Simulation summary

Crystal & Symmetry & System & Method & Remark & Specific surface energy [J/m2] \\
\hline
MnP-type PdGe & Pnma & (010) surface, 5.3 Å film & optB86b-vdW & doubtful: it includes the strain energy of another functional's geometry & 1.35 \\